compound, symmetry, method, effective electron mass at 15° to the a direction [m_e], m_e* along b [m_e], conduction-band effective mass at 15° from the normal to the (001) plane [m_e]
Na3AuIn3O8, "C2/m, No. 12", r²SCAN, 0.70, 1.6, 2.2